PBEsol predicts that monoclinic Ta2LuLaO8 (C2) has an atomic volume of 12.6 Å³ per atom.